Computed values

| crystal | case | theory | remark | adiabatic ionization potential with rearrangement of the cation [eV] | VEA [eV] | electron affinity E(optimized neutral) − E(optimized anion) [eV] | anion vertical electron detachment energy (VEDE) [eV] |
|---|---|---|---|---|---|---|---|
| gaseous GeOBr | name: bromooxogermanium | ωB97M-V//ωB97X-D3(BJ) | not checked against measurements | 8.72 | 3.12 | 3.57 | 3.86 |